DFT results

ordered Na0.5Li0.5NbO3 in R3, neutral Li_Nb defect (site 1 of 2), 40-atom host supercell
functional: BLYP
total spin moment m_s of the cell: 4 Bohr magnetons
largest local spin magnetic moment μ_spin: 0.655 Bohr magnetons

vacancy-ordered double perovskite Cs2PtBr6 in Fm-3m
functional: PET-OMAD-S (machine-learned potential)
mean atomic volume: 33 Å3/atom

ReCoB in Pnma, (100) surface, 8.3 Å film
functional: r2SCAN
electronic density of states near the Fermi level (within about 0.2 eV): 0.780 states/eV per atom

Cs1 K1 O6 S2 Zn1 in R3m
functional: HSE06@PBE
calculated electronic band gap: 5.6 eV